Calculated properties

Formula, Symmetry, Case, Method, Remark, E_vac − E_VBM [eV], measured
Br3LiSn, P2_1/m, "(010) facet, t_film = 8.6 Å", PBEsol, -, 6.1, -
MgO6Zn5, C2/m, "(100) facet, t_film = 19.1 Å", LDA, -, 5.5, -
Ga4NP2Sb, P3m1, "(11-20) facet, t_film = 7.6 Å", HSE06, -, 5.3, -
AuRbS2Se, C2/c, "(100) facet, t_film = 9.1 Å", PBEsol, "doubtful: the cells may differ in a second way, such as a distortion that only some of them made, so their differences needn't come from the stated change", 4.7, -
Bi2S2Te, R3m, "freestanding sheet, number of layers: 2", mTASK, doubtful, 6.4, -
PbS, P2_1/m, "(010) facet, t_film = 6.0 Å", WC, -, 5.1, PbS (Fm-3m): ionisation energy = 5 eV (photoemission threshold)
Ge2Si2Sn, C2/m, "(110) facet, 8.0 Å film with H-terminated surfaces", LDA, -, 4.9, -
F6GeK2Mn, R-3, "(10-10) facet, t_film = 7.0 Å", r²SCAN, -, 4.8, -
AsCa2I, R-3m, "(11-20) facet, t_film = 10.8 Å", HISS+SOC, -, 4.3, -
Pb3S2Se, P2_1/m, "(010) facet, t_film = 6.3 Å", TASK, -, 4.5, -
CdHgTe4Zn2, Cm, "(010) facet, t_film = 11.1 Å", HSE12, -, 5.8, -
AgPS4Zn, I-4, "(100) facet, t_film = 14.2 Å", HSE06, -, 6.8, -
GeSb4SnTe8, C2/m, "freestanding sheet, 1-layer", LDA, -, 4.8, -
CaSb2Zn2, P-3m1, "(10-11) facet, t_film = 13.6 Å", r²SCAN, -, 4.0, -
GeSi3, Pmmn, "(001) facet, 21.9 Å film with H-terminated surfaces", SCAN, -, 4.9, -
hexagonal Br3La, -, "(0001) facet, t_film = 20.0 Å", sX-LDA, -, 7.4, -
Cu2MnSiS4, I-42m, "(100) surface, 13.2 Å film", HISS, -, 7.3, -
PtS2Se2Sn, -, "neutral S on the Se site (SSe) (next to 1 Pt and 2 Sn) in a sheet, 36-atom host supercell", HSE06, doubtful, 6.1, -
In2Ga3PAs4, Imm2, "(100) surface, 8.2 Å film", PBEsol, -, 5.0, -
Cd3Hg2Se2Te3, Cm, "(010) surface, 4.5 Å film", SCAN+rVV10, -, 5.5, -
CdZn4Se2Te3, R3m, "(11-20) surface, 6.3 Å film", LDA, -, 5.6, -
NpO5Se, P2_1/m, "freestanding sheet, number of layers: 2", r2SCAN+D3(BJ), -, 6.6, -
BrF6K, R-3m, "(11-20) facet, t_film = 3.8 Å", optPBE-vdW, -, 8.4, -
HgMg2S4Zn, I-42m, "(100) facet, t_film = 11.3 Å", HSE06, -, 6.5, -
In2S3, Cm, "freestanding sheet, number of layers: 3", LDA, doubtful, 6.4, -
BaMg2Zn2Ge2, R-3m, "(11-20) surface, 4.5 Å film", HSE06, doubtful: this k-mesh is coarse for a metal, 3.6, -
As3B5Sb2, C2, "(100) facet, t_film = 15.7 Å", HSE06, -, 5.7, -
B2NP, Pmc2_1, "(110) facet, t_film = 7.5 Å", HLE17, -, 6.5, -
O4SnZr, C2/c, "(001) facet, t_film = 3.8 Å", HISS, -, 8.3, -
C2Ge3, Imm2, "(110) facet, t_film = 8.1 Å", LDA, -, 4.8, -
I3Y, -, "neutral I vacancy (VI) (2-fold site) in a sheet, 32-atom host supercell", LDA, -, 4.3, -
Mo2Se3Te, -, freestanding sheet, PBEsol, doubtful, 5.4, -